We ran HSE06 on tetragonal calcium ruthenium oxide (CaRuO4) [I41/amd] and found that its lattice constant a is 7.393 Å and its lattice constant c is 6.525 Å. When a substitutional titanium impurity at the iron site (Ti_{Fe}) (12-fold site) in cubic Fe-Al compound Fe5Al8 [I-43m] (substitution level 1/10) is calculated with r²SCAN, the lattice constant a is 8.905 Å, the mean distance from the doped site to its 12 nearest neighbours is 2.730 Å and the change in volume per atom is 4.381 %. We ran r²SCAN on monoclinic Al3B3P4As2 [Cm] and found that its lattice constant a is 18.97 Å, its lattice constant b is 3.580 Å and its lattice constant c is 6.241 Å. When monoclinic strontium copper indium selenide (SrCuInSe3) [P21/m] is calculated with HSE06, the lattice constant a is 8.440 Å, the lattice constant b is 4.090 Å, the lattice constant c is 8.832 Å, the density is 5.648 g/cm³, the mean distance to the nearest neighbour is 2.668 Å and the β of the conventional cell is 104.1 °. When orthorhombic Ti-Ru-Ir compound Ti6Ru5Ir [Immm] is calculated with r²SCAN, the lattice constant a is 4.340 Å, the lattice constant b is 6.141 Å and the lattice constant c is 13.02 Å. When a substitutional rhenium impurity at the silicon site (Re_{Si}) in trigonal InSiTe3 [P-31m] (with 25% rhenium) is calculated with r2SCAN+rVV10, the lattice constant a is 7.090 Å, the lattice constant c is 7.213 Å, the mean distance from the doped site to its 4 nearest neighbours is 2.458 Å and the change in volume per atom is 0.387 %. When a substitutional lanthanum impurity at the strontium site (La_{Sr}) (15-fold site) in orthorhombic strontium orthogermanate [Ama2] (substitution level 1/8) is calculated with HSE06, the lattice constant a is 7.919 Å, the lattice constant b is 9.331 Å, the lattice constant c is 5.912 Å, the mean distance from the doped site to its nearest neighbour is 2.271 Å and the change in volume per atom is 0.029 %. When Mg substituting for Ga (next to 1 As and 3 P) in GaAl2PAs2 [P3m1] (1 in 8) is calculated with r²SCAN, the lattice constant a is 3.973 Å, the lattice constant c is 19.48 Å, the mean distance from the doped site to its 4 nearest neighbours is 2.514 Å and the change in volume per atom is 0.765 %. We ran r²SCAN on a substitutional arsenic impurity at the germanium site (As_{Ge}) (site 1 of 5) in monoclinic Sn3Si3CGe5 [Cm] (substitution level 1/15) and found that its lattice constant a is 13.19 Å, its lattice constant b is 4.015 Å, its lattice constant c is 11.29 Å, its mean distance from the doped site to its 4 nearest neighbours is 2.570 Å and its change in volume per atom is 0.184 %. We ran r²SCAN on a substitutional oxygen impurity at the nitrogen site (O_{N}) in orthorhombic Ta2CN [Cmc21] (substitution level 1/8) and found that its lattice constant a is 5.749 Å, its lattice constant b is 5.968 Å, its lattice constant c is 5.178 Å, its mean distance from the doped site to its 6 nearest neighbours is 2.279 Å and its change in volume per atom is 0.076 %. When rhombohedral Ca-Ga-Al compound Ca4Ga2Al [R-3m] is calculated with r²SCAN, the lattice constant a is 5.161 Å, the lattice constant c is 25.35 Å, the density is 2.784 g/cm³, the mean distance to the nearest neighbour is 3.149 Å and the shortest distance between two atoms is 3.113 Å. When tetragonal Ti2Pt2NiCuZn2 [P-4m2] is calculated with PBEsol, the lattice constant a is 4.237 Å and the lattice constant c is 6.111 Å. We ran HSE06 on corundum-type gallium oxide and found that its lattice constant a is 4.981 Å, its lattice constant c is 13.44 Å, its density is 6.466 g/cm³, its mean distance to the nearest neighbour is 1.925 Å and its shortest distance between two atoms is 1.925 Å. In the lab, Ga2O3 (R-3c) shows a = 4.979, c = 13.429 Å (α (corundum type), 297 K, X-ray diffraction) and a density of 6.44 g/cm³ (alpha). When monoclinic platinum tin vanadium selenide (PtSnV2Se8) [C2/m] is calculated with rVV10, the lattice constant a is 13.18 Å, the lattice constant b is 7.371 Å, the lattice constant c is 5.679 Å, the density is 6.308 g/cm³, the mean distance to the nearest neighbour is 2.577 Å and the β of the conventional cell is 90.00 °. When a substitutional zirconium impurity at the hafnium site (Zr_{Hf}) (site 2 of 2) in rhombohedral hafnium tantalum niobium carbide (Hf2Ta5NbC8) [R3m] (with 25% zirconium) is calculated with r²SCAN, the lattice constant a is 3.190 Å, the lattice constant c is 62.41 Å, the mean distance from the doped site to its 6 nearest neighbours is 2.316 Å and the change in volume per atom is 0.267 %. We ran PBEsol on monoclinic Ni-Cu compound Ni8Cu3 [C2/m] and found that its lattice constant a is 7.798 Å, its lattice constant b is 3.489 Å, its lattice constant c is 8.895 Å, its density is 9.390 g/cm³, its mean distance to the nearest neighbour is 2.442 Å and its β of the conventional cell is 105.2 °. When a substitutional silver impurity at the platinum site (Ag_{Pt}) (14-fold site) in tetragonal Ca-Sc-Pt compound CaSc2Pt3 [P4/mmm] (substitution level 1/12) is calculated with r²SCAN, the lattice constant a is 3.324 Å, the lattice constant c is 10.32 Å, the mean distance from the doped site to its 14 nearest neighbours is 3.053 Å and the change in volume per atom is 1.179 %. When hexagonal Nb4B2SnGe [P-6m2] is calculated with r²SCAN, the lattice constant a is 3.313 Å, the lattice constant c is 13.19 Å, the density is 7.741 g/cm³, the mean distance to the nearest neighbour is 2.409 Å and the shortest distance between two atoms is 2.269 Å. We ran r²SCAN on Cl substituting for S in Ga2SSeTe [Cm] (1 in 6) and found that its lattice constant a is 12.80 Å, its lattice constant b is 4.047 Å, its lattice constant c is 5.747 Å, its mean distance from the doped site to its 3 nearest neighbours is 2.605 Å and its change in volume per atom is 2.208 %. We ran PBEsol on a substitutional nickel impurity at the iron site (Ni_{Fe}) in hexagonal Fe-Co compound FeCo4 [P-6m2] (with 25% nickel) and found that its lattice constant a is 2.452 Å, its lattice constant c is 20.01 Å, its mean distance from the doped site to its 12 nearest neighbours is 2.452 Å and its change in volume per atom is 0.586 %. We ran r²SCAN on orthorhombic BaTeSe [Imm2] and found that its lattice constant a is 4.468 Å, its lattice constant b is 5.517 Å, its lattice constant c is 17.56 Å, its density is 5.277 g/cm³, its mean distance to the nearest neighbour is 3.000 Å and its shortest distance between two atoms is 2.758 Å. We ran r²SCAN on hexagonal La-In-Al compound La6In2Al [P-62m] and found that its lattice constant a is 8.584 Å, its lattice constant c is 4.717 Å, its density is 6.013 g/cm³, its mean distance to the nearest neighbour is 3.316 Å and its shortest distance between two atoms is 3.212 Å. We ran r²SCAN on a substitutional palladium impurity at the cobalt site (Pd_{Co}) in L12-ordered CoPt3 (substitution level 1/8) and found that its lattice constant a is 3.878 Å, its mean distance from the doped site to its 12 nearest neighbours is 2.774 Å and its change in volume per atom is 0.600 %. When orthorhombic USSe [Pnma] is calculated with PBEsol, the lattice constant a is 7.173 Å, the lattice constant b is 4.002 Å, the lattice constant c is 8.534 Å, the density is 9.465 g/cm³, the mean distance to the nearest neighbour is 2.780 Å and the mean distance from U to its 9 nearest neighbours is 2.872 Å.